The reaction SiH4(g) + Cl* → H* + SiH3Cl(g) (exchange with a surface group; the two bonds swap partners) at a surface Si atom on chlorine-terminated Si(001)-2×1 surface with one carbon atom just beneath the reaction site (2.36 nm² cell) was studied in r2SCAN+rVV10 (remark: not checked against measurements), where its adsorption energy before reaction (negative if bound) equals -0.14 eV, its reaction energy (from the separated reactants to the separated products) equals -0.06 eV, its reaction energy (from the separated reactants to the adsorbed products, before desorption) equals -0.27 eV and its desorption energy of the gaseous product equals 0.22 eV.

Pd_W in free-standing monolayer 2H-WSe₂ was studied in rev-vdW-DF2 (remark: such values missed their lab check), where its transition level above valence band (-1/-2) equals 1.99 eV, its transition level below conduction band (-1/-2) equals -0.39 eV and its transition level relative to the vacuum level (-1/-2) equals -3.32 eV.